Computed values

Formula & Space group & Functional & Remark & Energy of mixing from LaAg3Al2 and LaPt3Al2 in the P6/mmm structure [meV/atom] \\
\hline
La-Ag-Pt-Al compound LaAgPt$_{2}$Al$_{2}$ & Cccm & PBEsol & doubtful: the cell and its end members may not have kept one structure & 26.30 \\